| Compound | Symmetry | Functional | Heat of formation [eV per atom] |
|---|---|---|---|
| ordered Rb0.5Na2.5P | P3m1 | PBEsol | -0.29 |
| SrPd2SiP | I4mm | SevenNet-0 (machine-learned potential) | -0.85 |